First-principles data

At the a mean-field microkinetic model on optB88-vdW//rev-vdW-DF2 (worse than guessing on published processes) level, the AB-type thermal ALD cycle for Ir on Ir(111) (A = Ir(C5H5)(CO)2, B = CH3CH(CH3)OH) (doses: 10 Pa for 2 s then 100 Pa for 10 s, with 5 s purges) (remark: this model missed its lab check; the precursor already loosens a ligand as it lands; the model has no sink for the precursor's carbon, so any that stays limits growth; no growth of Ir, with solid C favoured; that may be false, as this functional puts deposition too far uphill) shows a net Ir gain per ALD cycle at a substrate temperature of 100 °C of 0.00 atoms/nm², a net Ir gain per ALD cycle at a substrate temperature of 200 °C of 0.00 atoms/nm², a net Ir gain per ALD cycle at a substrate temperature of 300 °C of 0.00 atoms/nm² and a net Ir gain per ALD cycle at a substrate temperature of 400 °C of 0.00 atoms/nm².